First-principles data

YLu3Zn4P4O4 (space group #6) / HSE06 (remark: doubtful: it includes the strain energy of another functional's geometry) / mixing energy relative to LuZnPO and YZnPO in the R-3m structure: 0.190 meV/atom